r2SCAN run on hexagonal Ti5P3O (P63/mcm, hexagonal) finished: imaginary part of the dielectric constant due to interband transitions at 3 eV = 11, imaginary part of the dielectric constant due to interband transitions at 5 eV = 11
r2SCAN run on hexagonal CoGa2Al6 (P-62m, hexagonal) finished: imaginary part of the dielectric constant due to interband transitions at 3 eV = 31, imaginary part of the dielectric constant due to interband transitions at 5 eV = 4.4
r2SCAN run on hexagonal HfNi3 (P63/mmc, hexagonal) finished: imaginary part of the dielectric constant due to interband transitions at 0.5 eV = 20, imaginary part of the dielectric constant due to interband transitions at 0.75 eV = 27, imaginary part of the dielectric constant due to interband transitions at 1 eV = 29, imaginary part of the dielectric constant due to interband transitions at 1.25 eV = 37, imaginary part of the dielectric constant due to interband transitions at 1.5 eV = 45, imaginary part of the dielectric constant due to interband transitions at 2 eV = 30
r2SCAN run on Er3InN (Pm-3m) finished: imaginary part of the dielectric constant due to interband transitions at 3 eV = 16, imaginary part of the dielectric constant due to interband transitions at 5 eV = 8.4
r2SCAN run on hexagonal Zr6CoZn2 (P-62m, hexagonal) finished: imaginary part of the dielectric constant due to interband transitions at 0.5 eV = 91, imaginary part of the dielectric constant due to interband transitions at 0.75 eV = 52, imaginary part of the dielectric constant due to interband transitions at 1 eV = 41, imaginary part of the dielectric constant due to interband transitions at 1.25 eV = 29, imaginary part of the dielectric constant due to interband transitions at 1.5 eV = 25, imaginary part of the dielectric constant due to interband transitions at 2 eV = 24
r2SCAN run on hexagonal ZrAgZn (P63/mmc, hexagonal) finished: imaginary part of the dielectric constant due to interband transitions at 0.5 eV = 33, imaginary part of the dielectric constant due to interband transitions at 0.75 eV = 32, imaginary part of the dielectric constant due to interband transitions at 1 eV = 33, imaginary part of the dielectric constant due to interband transitions at 1.25 eV = 40, imaginary part of the dielectric constant due to interband transitions at 1.5 eV = 41, imaginary part of the dielectric constant due to interband transitions at 2 eV = 29
r2SCAN run on orthorhombic ScMgAg (Pnma, orthorhombic) finished: imaginary part of the dielectric constant due to interband transitions at 3 eV = 6.4, imaginary part of the dielectric constant due to interband transitions at 5 eV = 6.5
r2SCAN run on orthorhombic HfRuRhZn (Pmmm, orthorhombic) finished: imaginary part of the dielectric constant due to interband transitions at 3 eV = 18, imaginary part of the dielectric constant due to interband transitions at 5 eV = 13